Task: estimate the r2SCAN meta-GGA result for ZrCoPt2 (P4/mmm) (remark: metallic, and in good metals electrons carry most of the heat).
Answer: bulk-to-shear modulus ratio 1.93, longitudinal elastic wave velocity (v$_l$) 4.91 km/s, transverse acoustic velocity 2.72 km/s, mean acoustic wave velocity 3.03 km/s, T$_D$ 363 K and theoretical minimum κ$_L$ 0.93 W/m·K

Q: What does r²SCAN+U give for NaFe3(SO4)2(OH)6 (C2)?
A: The bulk-to-shear modulus ratio is 1.48, the longitudinal elastic wave velocity (v$_l$) is 6.02 km/s, the transverse acoustic velocity is 3.59 km/s, the mean acoustic wave velocity is 3.98 km/s, the T$_D$ is 552 K and the theoretical minimum κ$_L$ is 1.6 W/m·K.